low-density a-InGaZnO4 (ρ = 5.24 g/cm³), O atom (bonded to 1 Ga and 2 Zn; 3.16 Å from the defect) at interstitial H (charge -1; as H on metal; nearest metals In at 1.9 Å, In at 2.1 Å, Ga at 3.1 Å, Ga at 3.1 Å and Zn at 3.4 Å) / LAK on r2SCAN geometries (remark: such values missed their lab check; a learned potential made the glass; usually not the lowest form at this charge) / ¹⁷O quadrupolar coupling constant C_Q 4.29 MHz
YIrSn (Pnma), r2SCAN structure, axes b < a < c / PBEsol / ρ₀λ product along a (constant mean free path approximation) 12.8 ×10⁻¹⁶ Ω m² / resistivity–mean free path product for transport along b, constant-λ approximation 15.6 ×10⁻¹⁶ Ω m² / product of bulk resistivity and electron mean free path for current along c, with constant mean free path 30.0 ×10⁻¹⁶ Ω m² / ρ·λ (constant-MFP model, with ρ taken as 3/Tr σ) 17.1 ×10⁻¹⁶ Ω m²
gas-phase electron-impact dissociative ionization AuF2 + e⁻ → F⁺ + AuF + 2e⁻ / r2SCAN-D4//ωB97X-D3(BJ) (remark: not checked against measurements; includes a large, rough spin-orbit shift) / 0 K thermochemical threshold energy 21.13 eV
monoclinic HfO2, In–H defect pair (In_Hf–H_i), charge 0, C1 symmetry, local vibrational mode: the 2nd highest of 2, a bend or wag of H across its bond to O / RPBE at r2SCAN's lattice / mode frequency (harmonic) 902 cm⁻¹
V_N–O_B pair in isolated 1L h-BN / r2SCAN+rVV10 (remark: the same atoms are lower as another defect; a lower bound, as the guest's own compounds aren't counted; not checked against measurements) / E_form of the neutral defect, B-rich, O reference: O2 gas 6.84 eV / E_form of the neutral defect, N-rich, O reference: O2 gas 6.84 eV
one Hf atom on free-standing monolayer 1H-MoS2 with a vacancy of one Mo and all its six S neighbours / rev-vdW-DF2 on r2SCAN+rVV10 geometries (remark: not checked against measurements; may not be converged; the empty opening is metastable; leaving the opening costs more) / energy barrier for passing through the monolayer from the landing site 0.26 eV
Ge–Ge bond cleavage by water in the Ge cluster model Ge(OH)3-GeH3 in the aqueous phase, 3 further explicit waters, in pure water, associative path / r2SCAN-D4/SMD//B3LYP-D4 (remark: this method missed its lab check) / ΔG of the reactant complex vs. separated reactants (25 °C) 9.8 kJ mol⁻¹ / ΔG of the first intermediate (adduct) vs. separated reactants at 25 °C 71.8 kJ mol⁻¹ / G_rel of the second TS (Ge–Ge bond rupture, 25 °C, zero at the isolated reactants) 143.3 kJ mol⁻¹ / Gibbs free energy of the second intermediate (bond cleaved, new group on the central atom) relative to the separated reactants at 25 °C 139.3 kJ mol⁻¹ / free energy at 25 °C of the third activated complex (2 hydrogen transfers) with the separated reactants taken as zero 133.3 kJ mol⁻¹ / Gibbs free energy of the product complex relative to the separated reactants at 25 °C 16.0 kJ mol⁻¹
gas-phase reaction TeCl2 + NH3 → TeCl(NH2) + HCl / ωB97M-V//PBE0-D3(BJ) (remark: not checked against measurements; the saddle lies below the separated products; the barrier from the reactants' complex may be much higher) / apparent enthalpy barrier of the single step at 298 K, relative to infinitely separated reactants 19.1 kJ mol⁻¹ / single-step Gibbs energy of the transition state relative to separated reactants at 298 K and 1 bar 64 kJ mol⁻¹ / single-step Gibbs energy of the transition state relative to separated reactants at 500 K and 1 bar 96 kJ mol⁻¹ / single-step Gibbs energy of the transition state relative to separated reactants at 700 K and 1 bar 128 kJ mol⁻¹
gaseous WH4, name: tungsten tetrahydride / ωB97M-V//ωB97X-D3(BJ) / W 5d contribution to the orbital from which the electron is removed in vertical ionisation 99 % / RMS radius of the orbital vacated by vertical ionization 1.2 angstrom
A-La2O3, C-on-O substitution (C_O), charge -1, spin 1/2, on the O site with 6 La at a mean 2.73 Å, about D3d symmetry, nucleus: La with 6 O at 2.39 to 2.78 Å and 1 C at 2.73 Å, 2.73 Å from the atom with the most spin, mean of 6 alike / DD-PBE0 on HSE06 geometries / net spin within the atom's Voronoi cell 0.021 electrons
monoclinic ZrO2, Si-on-Zr substitution (Si_Zr), net spin 1 μB at charge -1 and 0 μB at charge -2 / r2SCAN (remark: one charge would lose its carrier to a band) / total mass-weighted distortion ΔQ (-1/-2) 1.57 amu^½ Å / largest shift in atomic position between the relaxed -1 and -2 charge states 0.12 angstrom
gas-phase reaction [AlMe2(NH2)]2 → 2 AlMe2(NH2) / a collision-limit estimate on CCSD(T)//PBE0-D3(BJ) (remark: not checked against measurements) / upper-limit estimate of log10(k∞ / s⁻¹) at T = 200 °C -5.7 / upper-limit estimate of log10(k∞ / s⁻¹) at T = 300 °C -1.2 / upper-limit estimate of log10(k∞ / s⁻¹) at T = 400 °C 1.9
cubic BAs (F-43m), N-on-As substitution (N_As), charge -1, 1 unpaired electron, N relaxed off the site, no free-carrier scattering, 1e20 defects/cm³ / r2SCAN + T-matrix and Boltzmann transport (remark: this method missed its lab check on dopants that give free carriers; leaves out scattering by the defect's spin or reorientation) / mean defect-induced phonon scattering rate at 1.5 THz 0.50 ns⁻¹ / mean defect-induced phonon scattering rate at 2 THz 1.6 ns⁻¹ / mean defect-induced phonon scattering rate at 3 THz 9.2 ns⁻¹ / mean defect-induced phonon scattering rate at 4 THz 38 ns⁻¹ / mean defect-induced phonon scattering rate at 6 THz 66 ns⁻¹ / mean defect-induced phonon scattering rate at 8 THz 79 ns⁻¹
rock salt GaN with Mg on 12.5% of the cation sites and Zr on 12.5% of the cation sites, stress-free, one quasi-random Ga36Mg6Zr6N48 cell / PBEsol (remark: the same calculation in r2SCAN+rVV10 missed its lab check) / ΔE vs. wurtzite (B4) 467.9 meV per formula unit
beta-Si3N4 (0001) surface, 6.0 NH2/nm² + 6.0 NH/nm², reaction N-H* + SiH3(NiPr2) → N-SiH3* + HNiPr2 (first ligand exchange), 1.50 nm² cell / r2SCAN+rVV10 (remark: not checked against measurements) / adsorption energy before reaction (negative if bound) -0.54 eV / reaction energy ΔE, separated reactants → separated products -0.43 eV / pre-desorption reaction energy, from separated reactants to adsorbed products -0.69 eV / ΔE_des of the gaseous product 0.26 eV
zinc-blende GaAs (F-43m), Hf on Ga's site, charge +1, no free-carrier scattering / HSE06 (partly with r2SCAN force constants) + T-matrix and Boltzmann transport (remark: the same calculation in r2SCAN missed its lab check on dopants that give free carriers; the defect's scattering is probably a little low; from a small supercell, whose images affect the defect strongly) / lattice thermal conductivity at 300 K for a defect concentration of 1 × 10¹⁷ cm⁻³ 46.1 W m⁻¹ K⁻¹ / κL at 300 K with 1 × 10¹⁸ defects/cm³ 45.0 W m⁻¹ K⁻¹ / phonon contribution to the thermal conductivity at 300 K with 1 × 10¹⁹ defects per cm³ 38.6 W m⁻¹ K⁻¹ / lattice thermal conductivity κL (300 K, 1e20 defects/cm³) 23.1 W m⁻¹ K⁻¹ / κ_lat(300 K) at a defect concentration of 1×10²¹ cm⁻³ 8.89 W m⁻¹ K⁻¹
the aqueous equilibrium [Ce(H2O)8]³⁺ + C10H12N2O8⁴⁻ ⇌ [Ce(C10H12N2O8)(H2O)2]⁻ + 6 H2O, ligand, in any protonation state: ethylenediaminetetraacetate / r2SCAN-D4/SMD//B3LYP-D4 with no outer waters (remark: the same calculation in ωB97M-V/SMD missed its lab check; the method's mean absolute error on like measurements is 8.8 log units; Ce's f orbital was held fixed, which can move it by several kJ/mol) / log10 of the stability constant at 25 °C 43.0
(110) twin boundary in B20 CoSi / PBEsol (remark: not checked against measurements; a lower structure may exist; the cut leaves faces that lie above the crystal's plain ones) / separation energy 4.27 J/m2
NH3 on the siloxane-terminated α-quartz SiO2(0001) surface, coverage 0.70 per nm², intact / ωB97M-V//r2SCAN+rVV10 (remark: not checked against measurements) / adsorption energy, defined as E(adsorbate/surface) − E(surface) − E(free adsorbate) -0.21 eV
Mn on Se's site in free-standing monolayer 2H-WSe2 / HSE06 (remark: such sites, shapes and spins missed their lab check) / shortest Mn–W bond length, charge state +1 2.69 angstrom / atomic charge of Mn by Bader partitioning, total charge +1 0.74 e / shortest Mn–W bond length, charge state 0 2.68 angstrom / atomic charge of Mn by Bader partitioning, total charge 0 0.66 e / shortest Mn–W bond length, charge state -1 2.67 angstrom / atomic charge of Mn by Bader partitioning, total charge -1 0.65 e
Ni(001)/Pca2_1-Hf0.5Zr0.5O2(001)/Ni(001) junction in short circuit, 8 cation planes thick, ordered alloy, fcc Ni strained to fit the film, abrupt single-domain model, polarization counted from cubic fluorite / r2SCAN+rVV10 (remark: not checked against measurements) / zero-field Pz of the mid-film structure (cubic fluorite reference) 58.9 μC/cm² / D-field in the middle of the film 59.4 μC/cm² / perpendicular strain ε⊥ at the centre of the film, measured from bulk with the same in-plane lattice -0.3 % / mean out-of-plane polar cation–anion off-centring in the bulk material 0.29 angstrom
the reaction AlClI3* → AlClI2* + I* on Al/Co-terminated CoAl(110) / harmonic transition-state theory on RPBE//rev-vdW-DF2 (remark: the saddle is mainly another motion than the bond's breaking) / base-10 logarithm of the forward reaction rate constant in s⁻¹ at 200 °C 11.4 / base-10 logarithm of the forward reaction rate constant in s⁻¹ at 300 °C 11.5 / base-10 logarithm of the forward reaction rate constant in s⁻¹ at 400 °C 11.7
the reaction cyclo[C(C(C)(CH2))CCHC(CH2)CHCH]* + O* → cyclo[C(C(C)(CH2))CCC(CH2)CHCH]* + OH* on Ru(10-15) / harmonic transition-state theory on r2SCAN+rVV10//rev-vdW-DF2 (remark: the same calculation in rev-vdW-DF2 missed its lab check on barriers) / log10 of the reverse reaction rate per site in s⁻¹ at unit coverages and 300 °C 2.0
zb-AlN:Mg,Hf with Mg on 4.17% and Hf on 4.17% of cation sites, stress-free, one quasi-random Al44Mg2Hf2N48 cell / r2SCAN+rVV10 / ECN of Al 4.0 / average bond length lav of Al 1.894 angstrom / ECN of Hf 4.0 / average bond length lav of Hf 2.026 angstrom / ECN of Mg 3.9 / average bond length lav of Mg 2.034 angstrom